First-principles data

Compound, Symmetry, Functional, Formation energy [eV/atom]
tetragonal GeTe4Zn2, I-42m, r2SCAN+rVV10, -0.3
cubic O6Sc3V, Ia-3, r2SCAN+U, -3.6
orthorhombic Rh3TiZn2, Cmmm, r2SCAN+rVV10, -0.7
Cs3As2Cl9, Pnma, r2SCAN+rVV10, -1.6
tetragonal Bi2In5Te, I4/mcm, r2SCAN+rVV10, -0.1
monoclinic GeHf2Ni, P21/m, r2SCAN, -0.7
Mn3CrSe6, R-3, r2SCAN, -0.8
orthorhombic AlP3Si, Pnma, r2SCAN+rVV10, -0.4